Al8C3Si3 (P-1, no. 2), point defect V_Si⁰ (7-fold site), 28-atom cell, μ_i = μ_i(pure element) / DFT-PBEsol (remark: doubtful) / formation energy 0.2 eV
Ga3As2Sb (P3m1), (11-20) surface, 8.2 Å film / DFT-PBEsol / calculated bandgap energy 0.8 eV
OSSeTi2 (P-6m2, no. 187), point defect V_Ti⁰ (3-fold site), 30-atom cell, μ_i = μ_i(pure element) / r2SCAN+rVV10 (remark: doubtful: it includes the strain energy of another functional's geometry) / formation energy 2.6 eV
MoS2Se2Ta (P3m1, no. 156), point defect As_S (next to 3 Ta), 1 out of 8 / DFT (LDA) / substitutional energy 2.6 eV
β-Co, (1 1 1)-oriented surface, film thickness 15.9 Å / DFT (r2SCAN) (remark: doubtful: it includes the strain energy of another functional's geometry) / γ_surf 2.8 J/m²; vs observed: Co (Fm-3m): mean surface energy = 2.282 J/m² (high temperature, near melting point)
AsNb (I4_1md, no. 109), (1 0 0)-oriented surface, film thickness 5.2 Å / DFT-PBEsol / γ_surf 2.6 J/m²
HTaV (Fdd2, no. 43), (0 1 0)-oriented surface, film thickness 9.1 Å / r2SCAN+rVV10 (remark: doubtful: it includes the strain energy of another functional's geometry) / γ_surf 2.3 J/m²
ScAl3N4 (P3m1), (11-20) surface, 4.8 Å film / hybrid DFT (HSE06) / calculated lowest direct bandgap 2.995 eV